DFT results

| Formula | System | Functional | Remark | C_Q(⁶⁷Zn) [MHz] |
|---|---|---|---|---|
| a-InGaZnO4 obtained at a quenching rate of 3 K ps⁻¹ | Zn atom (bonded to 4 O; 3.22 Å from the defect) at an O vacancy (charge 0; the missing O was bonded to 2 In and 1 Ga; nearest metals Ga at 1.5 Å, In at 1.8 Å, In at 2.4 Å, Zn at 3.2 Å and Zn at 3.2 Å) | HSE06 on r2SCAN geometries | such values missed their lab check; a learned potential made the glass | 15.6 |